Computed values

r2SCAN with semicore states predicts that an O atom (bonded to 1 In, 1 Ga and 1 Zn at 1.85 to 2.05 Å) in underdense amorphous InGaZnO4 of density 5.53 g/cm³ (defect-free, quenched sample 2) (remark: such values missed their lab check; a learned potential made the glass) has an electric quadrupole coupling constant C_Q of the O-17 nucleus of 4.59 MHz.